Simulation summary

According to PBE0-D3(BJ)//ωB97X-D3(BJ), the gas-phase abstraction MoO2I2 + H → MoO2I + HI (remark: the same calculation in ωB97M-V missed its lab check on activation energies; the saddle lies below the separated products; part of the path wasn't followed, so the barrier may be higher; a far lower saddle may exist) has a transition-state enthalpy at 298 K (relative to the separated reactants, doublet path) of -67.0 kJ/mol.

According to PBEsol, an Ag monomer on W(110) (remark: the same calculation in r2SCAN+rVV10 missed its lab check on barriers) has a lowest hopping diffusion barrier of 0.220 eV.

According to DD-r2SCAN, a Hg substitutional (Hg_C) in cubic diamond (C) (net spin 3 μB at charge +1 and 2 μB at charge 0) (remark: the spin is unsure; such values missed their lab check) has a PL FWHM (0 K, electron capture, initial charge +1) of 0.18 eV and a free-to-bound emission linewidth at 0 K (hole capture in charge state 0) of 0.18 eV.

According to HSE06 on r2SCAN+rVV10 geometries, antipolar orthorhombic ZrO2 (space group Pbca) in which lanthanum and titanium substitute for 12.5% and 6.25% of the cations, respectively, and 3.12% of the oxygen sites are left empty to compensate (stress-free, one quasi-random Zr26La4Ti2O62 cell) (remark: not checked against measurements; the polar phase is strongly distorted) has a relative energy with respect to the ferroelectric Pca2_1 phase of -14.2 meV per formula unit.

At the RPBE + transition-state theory with a kT/h prefactor level, the (Ge)(O)(Si)Si dangling-bond center, with the DB on the central Si, near the SiO2/Si0.5Ge0.5(001) interface (Si0.5Ge0.5 coherently strained to Si) (0.7 Å into the Si0.5Ge0.5 from interface 2, total charge 0, reaction: Si• + H2 → Si-H + H) (remark: one path at one site in one model; the released atom ends up bonded, not free; the same calculation in HSE06 missed its lab check) shows a log10 of the ZPE-corrected forward rate constant in s⁻¹ at 125 °C of 10.3 and a log10 of the ZPE-corrected forward rate constant in s⁻¹ at 400 °C of 11.6.

At the transition-state theory on ωB97M-V//r2SCAN+rVV10 level, the reaction N-H* + GeH4 → N-GeH3* + H2 on amorphous Si3N4 surface with 4.3 NH2 nm⁻² and 4.3 NH nm⁻² (1.16 nm² cell, gas at 10 Pa) (remark: not checked against measurements; its edge-sharing tetrahedra may be unusually reactive; one patch of a glass that a learned potential made; the slab has a lower form) shows a log10 of the desorption rate constant of the gaseous product in s⁻¹ at 250 °C of 12.8.

According to rev-vdW-DF2 on r2SCAN+rVV10 geometries, one H2 molecule in amorphous BN with sp² bonding (at one cell's lowest site, centred 2.99 Å from the nearest atom of the undisturbed glass, closest contact H to N 2.99 Å) (remark: not checked against measurements; the glass is a bond-switching model; for the intact gas, which may also react with the glass) has a ΔE_sol (free gas → dissolved state, negative if exothermic) of -0.20 eV.

According to ωB97M-V//r2SCAN+rVV10, HfCp(NMe2)3 adsorbed on a free monolayer of WSe2 (coverage 0.66 per nm², intact) (remark: not checked against measurements) has an electronic adsorption energy ΔE_ads, exothermic negative of -0.92 eV.